At the r2SCAN+rVV10 level, a surface Cl atom (bonded to In of the adsorbate; 1.5 Å above the adsorbate-free surface's top heavy atom) beside reacted InMe3 (split into CH3ClIn (with Cl from the slab, on Si) and C2H6 (with no bond to the surface)) on Si0.5Ge0.5(100)-(2×1), with one Cl on each dimer atom (coverage 0.82 per nm²) (remark: one random arrangement of the alloy; other products may be lower) shows a distance from surface Cl to the bonded In atom of the adsorbate of 2.37 Å.